DFT results

formula, symmetry, case, functional, remark, result
orthorhombic zinc tantalate, "Pbcn, orthorhombic", "vacancy on the zinc sublattice (V_Zn), in the growth limit that most favours this defect", r2SCAN with HSE06 band edges, -, formation energy with the Fermi level at midgap 1.36 eV
zinc-blende GaP, F-43m, "(110) surface, ending in GaP over GaP", r2SCAN, -, onset of empty surface states below the bulk CB edge 0.52 eV; mean of the two principal surface stresses (tension positive) 0.6 N/m
m-zirconium oxide, -, aluminum-silicon pair (Al_Zr–Si_Zr), HSE06, -, net spin moment at charge 0 1 μ_B; net spin moment at charge -1 0 μ_B
Sr2YTaO6, P21/c, "Ta on Y's site, in the growth that favours it most", r2SCAN with HSE06 band edges, further charges may be stable, ΔE_f(q = +2) with the Fermi energy at the VBM -8.12 eV; ΔE_f(q = +1) with the Fermi energy at the VBM -3.62 eV
orthorhombic Sc4Bi3Te (scandium bismuth telluride), "Cmmm, orthorhombic", "(110) slab, outermost layer half a layer of BiTe, subsurface 2 Sc", r2SCAN+rVV10, -, E_surf 1.21 J/m²
In7GeIrO8, F-43m, Ir vacancy, HSE06, -, (2+/+) thermodynamic transition level above the valence band edge 0.04 eV; (2+/+) thermodynamic transition level below the conduction band edge 1.35 eV; (+/0) thermodynamic transition level above the valence band edge 1.38 eV; donor ionization energy (+/0) 0.00 eV
chalcopyrite zinc silicon arsenide, "I-42d, tetragonal", "arsenic self-interstitial (As_i), in the growth limit that most favours this defect", r2SCAN with HSE06 band edges, -, ΔE_f(q = -3) with the Fermi energy at the VBM 8.97 eV
tetragonal TbCo2B2 (terbium cobalt boride), "I4/mmm, tetragonal", "(001) slab, outermost layer B, subsurface 2 Co and, on the other side, outermost layer Tb, subsurface B", r2SCAN, -, mean specific surface energy 2.02 J/m²; mean tensile surface stress averaged over in-plane directions -0.1 N/m